Calculated properties

LaRh6Se8 (space group R-3, rhombohedral) was studied in r2SCAN, where its density of states within about 0.4 eV of the Fermi level equals 0.423 states/eV per atom.
Within PBEsol, Cl6Cs2CuMn (space group I4/mmm, tetragonal) is found to have a shear modulus (Hill average) of 11.76 GPa, a Young's modulus (Hill average) of 28.37 GPa, an elastic constant C11 of 27.99 GPa, an elastic constant C12 of 5.53 GPa, an elastic constant C13 of 9.70 GPa and an elastic constant C33 of 44.19 GPa.
Within PBEsol+DMFT, CrN (space group I4/mmm, tetragonal) is found to have a largest lasting moment of a d shell in the paramagnet of 2.754 μB and a largest instantaneous moment of a d shell of 2.982 μB.
Lu2O5Ti(001) (space group Cmcm, orthorhombic) (10.3 Å thick layer) was studied in SCAN+rVV10 (remark: doubtful: it includes the strain energy of another functional's geometry), where its surface energy equals 1.7 J/m2.
Be8O7Se (space group P3m1, trigonal) was studied in PBEsol, where its static dielectric constant equals 9.
C2Mn2Sr (space group I4/mmm, tetragonal) was studied in SevenNet-l3i5 (machine-learned potential), where its elastic constant C44 equals 22.72 GPa, its Poisson's ratio (Hill average) equals 0.308, its longitudinal speed of sound in a polycrystal equals 5.500 km/s, its transverse speed of sound in a polycrystal equals 2.894 km/s and its elastic Debye temperature equals 408.9 K.
Within PBEsol, the point defect Mn_Ti in As2NbSi2Ti (space group P4mm, tetragonal) (1 of 4 replaced) is found to have a substitution energy of 1.9 eV.
Within SevenNet-l3i5 (machine-learned potential), Co5NiAl2 (space group Amm2) is found to have a volume of 11 Å³/atom.
Within r2SCAN, the point defect Pb_In in Au6In (space group P4/mmm, tetragonal) (1 of 4 replaced) is found to have a density of states within about 0.4 eV of the Fermi level of 0.293 states/eV per atom.
Within LDA, the point defect Sb_Ge (site 7 of 7) in Ge7Si6Sn (space group Cm, monoclinic) (1 of 21 replaced) (remark: doubtful: it includes the strain energy of another functional's geometry) is found to have a substitution energy of 0.9 eV.
Within SCAN+rVV10, CaGeSr (space group F-43m, cubic) is found to have a computed widest gap near the Fermi level of 0.651 eV and a computed gap between filled and empty levels of 0.651 eV.
MoNbTiZn(110) (space group P4mm, tetragonal) (6.9 Å thick layer) was studied in PBEsol, where its work function equals 4.6 eV.